Simulation summary

Crystal & System & Method & Remark & Reaction energy (to the separated products) [eV] & Reaction energy (to the adsorbed products, before desorption) [eV] & Desorption energy of the gaseous product [eV] \\
\hline
otherwise hydrogen-terminated Si(001)-2×1 surface & reaction Ga(CH3)2* + H* → GaCH3* + CH4(g) (elimination from an adsorbed fragment; the group's CH3 leaves with the other site's H, and its Ga atom bonds to that site) at neighbouring atoms of two dimers in one row (Si-Ga(CH3)2 and Si-H), 2.36 nm² supercell & rev-vdW-DF2//r2SCAN+rVV10 & not checked against measurements & 0.30 & 0.18 & 0.12 \\